First-principles data

Task: estimate the LDA result for a (0 0 1)-oriented surface of AlInTe<sub>3</sub> (space group P2<sub>1</sub>/c, No. 14) (film thickness 11.1 Å).
Answer: electron affinity χ 4.5 eV

Task: estimate the HSE06 result for a (1 1 0)-oriented surface of Be<sub>2</sub>SeTe (space group I-42d, No. 122) (film thickness 7.6 Å).
Answer: electron affinity χ 3.2 eV

Task: estimate the PBEsol result for a (1 1 0)-oriented surface of Ag<sub>2</sub>F<sub>8</sub>PdSn (space group P-1, No. 2) (film thickness 7.5 Å).
Answer: electron affinity χ 5.7 eV

Task: estimate the r²SCAN result for a (11-20)-oriented surface of AsLaPd (space group P6<sub>3</sub>/mmc, No. 194) (film thickness 4.4 Å).
Answer: electron affinity χ 3.3 eV

Q: What does LDA give for a 2D form of InSSbSe<sub>2</sub> (space group P3m1, No. 156) (3-layer) (remark: doubtful)?
A: The electron affinity χ is 4.4 eV.

Q: What does HISS give for a 2D form of Hf<sub>2</sub>SeTe<sub>3</sub> (space group Pm, No. 6) (2-layer) (remark: doubtful)?
A: The electron affinity χ is 4.8 eV.

Task: estimate the PBEsol result for a (010) surface slab of BBrMg<sub>2</sub>N<sub>2</sub> (≈10-Å-thick layer).
Answer: electron affinity χ 2.9 eV

Q: What does r2SCAN+rVV10 give for a 2D form of S<sub>10</sub>Sn<sub>2</sub>Ti<sub>2</sub>Zr?
A: The electron affinity χ is 5.8 eV.

Q: What does r2SCAN+D4 give for the (11-20) surface of CdZn3Se2Te2 (space group R3m) (6.3 Å film)?
A: The electron affinity χ is 3.5 eV.

Q: What does HISS give for a (0 0 1)-oriented surface of Al<sub>2</sub>O<sub>7</sub>V<sub>2</sub> (space group C2/c, No. 15) (film thickness 4.8 Å)?
A: The electron affinity χ is 3.8 eV.

Task: estimate the PBEsol+D3 result for the (001) surface of K2HgTe2 (space group C2/m) (8.4 Å film).
Answer: electron affinity χ 2.1 eV

Q: What does PBEsol give for a (1 1 0)-oriented surface of CoO<sub>3</sub>Rb<sub>2</sub> (space group Cmce, No. 64) (film thickness 7.8 Å) (remark: not the ground state)?
A: The electron affinity χ is 3.0 eV.